Calculated properties

SOGGA predicts that the Sr(Mo) defect in A15 trimolybdenum silicide (space group Pm-3n, No. 223) (1 in every 24 substituted) has a density of states N(E) averaged over approximately EF ± 0.4 eV of 0.500 states/eV per atom. WC gives moly disilicide (space group Pnma, No. 62) a density of states N(E) averaged over approximately EF ± 0.4 eV of 0.113 states/eV per atom. M11-L predicts that BaGaGe (space group P6_3/mmc, No. 194) has a density of states N(E) averaged over approximately EF ± 0.4 eV of 0.466 states/eV per atom. hybrid DFT (HSE06) gives the neutral V(Pd) defect (11-fold site) in BaPd6Si4 (space group P-6m2, No. 187) (supercell of 33 atoms) a density of states N(E) averaged over approximately EF ± 0.4 eV of 0.328 states/eV per atom. LAK predicts that the Mn(Ir) defect (site 1 of 2) in Ti6Ir7Al16 (space group Fm-3m, No. 225) (1 in every 7 substituted) has a density of states N(E) averaged over approximately EF ± 0.4 eV of 0.464 states/eV per atom, a degree of spin polarisation around EF of -26.01 %, a M_tot per cell of 4.326 Bohr magnetons and a highest spin magnetic moment among all atomic sites of 3.011 Bohr magnetons. r2SCAN+SOC gives a neutral La-on-Pd antisite (site 1 of 3) in La2PtPd5 (space group Pbam) (32-atom cell) a density of states N(E) averaged over approximately EF ± 0.4 eV of 0.264 states/eV per atom. hybrid DFT (HSE06) predicts that CeGa2 (space group P6/mmm) (remark: doubtful: the cells may be in different spin or electronic states, so their differences needn't come from the stated change) has a density of states N(E) averaged over approximately EF ± 0.4 eV of 0.437 states/eV per atom, a degree of spin polarisation around EF of 0.86 % and a highest spin magnetic moment among all atomic sites of 0.971 Bohr magnetons. DFT (r2SCAN) gives Au8ZnAl2 (space group P-1, No. 2) a density of states N(E) averaged over approximately EF ± 0.4 eV of 0.236 states/eV per atom. optPBE-vdW predicts that the neutral V(Zn) defect in MgNbZn2 (space group P4/mmm, No. 123) (supercell of 32 atoms) has a density of states N(E) averaged over approximately EF ± 0.4 eV of 0.386 states/eV per atom. MGGAC gives the S(P) defect (next to 3 Pd) in La2PtPdP2 (space group P-6m2, No. 187) (1 in every 8 substituted) a density of states N(E) averaged over approximately EF ± 0.4 eV of 0.473 states/eV per atom. DFT (PBEsol) gives Pt substituting for Ru in ScRuAl5 (space group P4/mmm) (1 in 4) a density of states N(E) averaged over approximately EF ± 0.4 eV of 0.338 states/eV per atom. hybrid DFT (HSE06) gives La2Ir2Cu (space group C2/m) a density of states N(E) averaged over approximately EF ± 0.4 eV of 0.455 states/eV per atom. r2SCAN+D3(BJ)+SOC gives La3Al2 (space group P4/mbm, No. 127) a density of states N(E) averaged over approximately EF ± 0.4 eV of 1.117 states/eV per atom. hybrid DFT (HSE06) gives the neutral V(W) defect (8-fold site) in W2B3 (space group Imm2, No. 44) (supercell of 25 atoms) a density of states N(E) averaged over approximately EF ± 0.4 eV of 0.190 states/eV per atom. vdW-DF3-opt1 gives the Mo(Hf) defect in Hf6Zr2N (space group Fm-3m, No. 225) (1 in every 24 substituted) a density of states N(E) averaged over approximately EF ± 0.4 eV of 1.100 states/eV per atom. MVS gives ZrTi5C6 (space group C2/m, No. 12) a density of states N(E) averaged over approximately EF ± 0.4 eV of 0.135 states/eV per atom. rMS-RPBEl gives the Lu(Y) defect (site 2 of 2) in SrY4Se5 (space group R-3m, No. 166) (6.25% Lu-doped) a density of states N(E) averaged over approximately EF ± 0.4 eV of 0.404 states/eV per atom. r2SCAN+rVV10 gives a neutral Fe vacancy in TaFe2Ni9 (space group P4/mmm) (48-atom cell) a density of states N(E) averaged over approximately EF ± 0.4 eV of 0.522 states/eV per atom, a degree of spin polarisation around EF of -48.48 %, a M_tot per cell of 38.44 Bohr magnetons and a highest spin magnetic moment among all atomic sites of 3.302 Bohr magnetons. OFR2 predicts that Ti2Ir13Rh (space group Amm2, No. 38) (dopants on mutually distant sites) has a density of states N(E) averaged over approximately EF ± 0.4 eV of 0.776 states/eV per atom. DFT (LDA) predicts that Co5Pt3Ni6 (space group P3m1, No. 156) has a density of states N(E) averaged over approximately EF ± 0.4 eV of 1.327 states/eV per atom, a degree of spin polarisation around EF of -60.22 % and a highest spin magnetic moment among all atomic sites of 1.795 Bohr magnetons. HSE12s gives the Ba(Ti) defect in rocksalt titanium(III) nitride (space group Fm-3m, No. 225) (1 in every 27 substituted) a density of states N(E) averaged over approximately EF ± 0.4 eV of 0.305 states/eV per atom. DFT (PBEsol) gives Y5ScAsS5 (space group P1, No. 1) a density of states N(E) averaged over approximately EF ± 0.4 eV of 0.417 states/eV per atom, a Hill shear modulus of 51.87 GPa, a VRH Young's modulus of 132.5 GPa, a highest phonon frequency at q = 0 for the cell used in the calculation of 314.9 1/cm, a mixing energy relative to Sc6AsS5 and Y6AsS5 in the C2/m structure of 11.85 meV atom⁻¹ and an isotropic Poisson ratio (VRH) of 0.277. r2SCAN+SOC gives AlB2-type molybdenum diboride a density of states N(E) averaged over approximately EF ± 0.4 eV of 0.477 states/eV per atom. SOGGA predicts that the Pb(Al) defect in Fe4CoAl2 (space group R-3m, No. 166) (1 in every 8 substituted) has a density of states N(E) averaged over approximately EF ± 0.4 eV of 0.881 states/eV per atom, a degree of spin polarisation around EF of 0.42 %, a M_tot per cell of 32.71 Bohr magnetons and a highest spin magnetic moment among all atomic sites of 2.201 Bohr magnetons.